DFT results

When ordered CdSnS0.5SeTe0.5 (#25) (4/4 superlattice) is calculated with r²SCAN, the mean Cd–neighbor distance (6 nearest neighbors) is 2.908 Å.